Crystal; System; Functional; Remark; Gain ΔNs in sphere-integrated s-state occupation, referenced to the same atom in the defect-free system
amorphous InGaZnO4 with a low mass density of 5.24 g cm⁻³; "In atom (with a share of the trapped electrons; neighbours O at 2.16, 2.21, 2.29 and 2.62 Å; nearest metal Zn at 3.09 Å; 3.19 Å from the defect) at an O vacancy holding one H (charge -1; as H on metal; the missing O was bonded to 1 In, 1 Ga and 1 Zn; nearest metals Ga at 1.7 Å, Zn at 1.9 Å, Zn at 2.9 Å, In at 3.2 Å and In at 3.6 Å)"; r2SCAN; "a learned potential made the glass; it may ionize in a larger cell; metals trap two of the electrons, and in HSE06 such forms are almost never as stable as charge +1"; 0.21